Simulation summary

When MgIrGa [I4mm] is calculated with r2SCAN meta-GGA, the density of states within about 0.2 eV of the Fermi level is 0.355 states/eV per atom and the mean Fermi velocity is 3.365 10⁵ m/s.
We ran r2SCAN meta-GGA on ZnSnBi2 [I-42d] and found that its density of states within about 0.2 eV of the Fermi level is 0.054 states/eV per atom.
When MnLi5 [Cmmm] is calculated with MS-B86bl (remark: not the ground state), the density of states within about 0.2 eV of the Fermi level is 0.555 states/eV per atom, the spin polarisation near the Fermi level is -23.28 % and the largest spin moment on one atom is 4.347 μB.
We ran mBEEF on MoP2 [Fd-3m] and found that its density of states within about 0.2 eV of the Fermi level is 0.632 states/eV per atom.
When Nb6CN2 [P312] is calculated with vdW-DF3-opt2, the density of states within about 0.2 eV of the Fermi level is 0.341 states/eV per atom.
When AlIr2Sn2 [P-3m1] is calculated with r2SCAN+SOC, the density of states within about 0.2 eV of the Fermi level is 0.230 states/eV per atom.
When NbAuAl2 [P4/mmm] (using the NbRhAl2 cell parameters) is calculated with WC, the density of states within about 0.2 eV of the Fermi level is 0.367 states/eV per atom and the mean Fermi velocity is 5.622 10⁵ m/s.
When GaSi5 [P-3m1] is calculated with HSE06 hybrid DFT, the density of states within about 0.2 eV of the Fermi level is 0.382 states/eV per atom.
When Y2CrN [R-3m] ((0001) plane strained biaxially by +3%, remaining dimensions unchanged) is calculated with DFT (PBEsol), the density of states within about 0.2 eV of the Fermi level is 0.811 states/eV per atom, the mean Fermi velocity is 2.482 10⁵ m/s, the spin polarisation near the Fermi level is 9.19 %, the largest spin moment on one atom is 3.729 μB, the energy relative to the unstrained cell is 20.01 meV/atom and the mean in-plane stress, positive in tension is 5.439 GPa.
When Y2GeSi2 [Immm] is calculated with HSE12s, the density of states within about 0.2 eV of the Fermi level is 0.238 states/eV per atom.
When WMoRu2 [Pmmm] is calculated with optB88-vdW, the density of states within about 0.2 eV of the Fermi level is 1.099 states/eV per atom and the mean Fermi velocity is 4.686 10⁵ m/s.
When Mg3YPd4 [P4/mmm] is calculated with r2SCAN meta-GGA, the density of states within about 0.2 eV of the Fermi level is 0.336 states/eV per atom.
When YTiF6 [Fm-3m] is calculated with r2SCAN meta-GGA (remark: doubtful: the run may have ended in a false, metastable or unconverged electronic or spin state), the density of states within about 0.2 eV of the Fermi level is 0.930 states/eV per atom.
We ran DFT (PBEsol) on Sc2Ni2GeSi [P-6m2] (remark: doubtful) and found that its density of states within about 0.2 eV of the Fermi level is 0.472 states/eV per atom.
We ran HSE06 hybrid DFT on Zr2N [I4_1/amd] (+1.5% equibiaxial strain in (001)) and found that its density of states within about 0.2 eV of the Fermi level is 0.334 states/eV per atom, its energy relative to the unstrained cell is 8.717 meV/atom and its mean in-plane stress, positive in tension is 5.502 GPa.
When TiZnSi [Cmcm] is calculated with HSE12, the density of states within about 0.2 eV of the Fermi level is 0.400 states/eV per atom.